Simulation summary

| formula | space group | case | theory | remark | result |
|---|---|---|---|---|---|
| (0001)-oriented hexagonal BiNa3 surface | P6_3/mmc | 19.3 Å thick layer | PET-OMAD-S (machine-learned potential) | - | specific surface energy 0.25 J/m² |
| rhombohedral GeSb2Te4 | R3m | freestanding sheet, 1-layer-thick film | r2SCAN+rVV10 | doubtful | electron affinity 4.16 eV |